hybrid DFT (HSE06) run on antifluorite K₂Se finished: theoretical band gap = 3.06 eV
r2SCANh run on Ba15PbZr12Ti4O48 (R3m) finished: theoretical band gap = 4.14 eV
hybrid DFT (HSE06) run on monoclinic Mg₂Na₃SbS₆ (No. 12) finished: theoretical band gap = 2.00 eV
hybrid DFT (HSE06) run on Ga7AlSi8O28 (P1) finished: theoretical band gap = 5.94 eV
an optimally tuned hybrid with spin-orbit coupling run on monoclinic ZrSe₃ (No. 11) finished: theoretical band gap = 1.18 eV; vs measured: optical gap = 1.25 eV (ZrSe3 type)
hybrid DFT (HSE06) run on rhombohedral AlZnAsTe (No. 160) finished: theoretical band gap = 1.93 eV
DFT (r2SCAN) run on tetragonal Pd₅HfSi (No. 123) finished: theoretical band gap = 0.00 eV
r2SCAN+rVV10 run on cubic Bi₂K (No. 227) finished: theoretical band gap = 0.00 eV; vs measured: band gap = 0 eV (a metal, no gap)
hybrid DFT (HSE06) run on alpha-P₄S₄ finished: theoretical band gap = 2.89 eV
r2SCAN+U run on Fe7Ga(PO4)8 (P1) finished: theoretical band gap = 3.09 eV
DFT (r2SCAN) run on tetragonal SnVZr (No. 139) finished: theoretical band gap = 0.00 eV
hybrid DFT (HSE06) run on Na2MgSiO4 (Pc) finished: theoretical band gap = 5.64 eV